First-principles data

CaCoRh$_{4}$P$_{2}$ (Immm, no. 71) / r2SCAN / volume: 14.6 Å³ per atom
Li$_{5}$AgSe$_{4}$ (C2/m, no. 12) / PBEsol / reflectance at 589 nm: 17.91 % / refractive index at 589 nm: 1.409 / extinction coefficient at 589 nm: 1.030 / refractive index at 193 nm: 2.036 / extinction coefficient at 193 nm: 1.511